DFT results

formula, symmetry, case, theory, remark, average phonon-defect scattering rate at 2 THz [ns⁻¹], average phonon-defect scattering rate at 3 THz [ns⁻¹], average phonon-defect scattering rate at 4 THz [ns⁻¹], average phonon-defect scattering rate at 6 THz [ns⁻¹], average phonon-defect scattering rate at 8 THz [ns⁻¹], average phonon-defect scattering rate at 12 THz [ns⁻¹]
4H-SiC, P63mc, "Fe on Si's site, 4H polytype, hexagonal (h) Si site, charge +1, 1 unpaired electron, no free-carrier scattering, 1e20 defects/cm³", HSE06 (partly with r2SCAN force constants) + T-matrix and Boltzmann transport, "the same calculation in r2SCAN missed its lab check on dopants that give free carriers; the defect's scattering is probably a little low; leaves out scattering by the defect's spin or reorientation; from a small supercell, whose images affect the defect strongly", 0.22, 1.3, 5.6, 180, 120, 91